indium gallium zinc oxide [P2/m, no. 10], Sn on the Ga site paired with the Ga vacancy, Ga and Zn ordered in rows, charge -2, atom: O with 2 Zn at 1.91 Å and 1 Sn at 1.98 Å, 2.0 Å from the defect
functional: HSE06 ΔSCF on r²SCAN geometries
remark: such values missed their lab check
O 1s core-level shift relative to the same site in the perfect crystal: -1.16 eV
O 1s core-level binding energy shift relative to the average over O sites in the perfect crystal: -1.10 eV